Compound & Symmetry & Theory & Remark & Formation energy referenced to the I422 phases of Hf4GaSi and Hf4GaGe [meV atom⁻¹] \\
\hline
tetragonal Hf8Ga2SiGe & P422 & LDA & doubtful: it includes the strain energy of another functional's geometry & -1.446 \\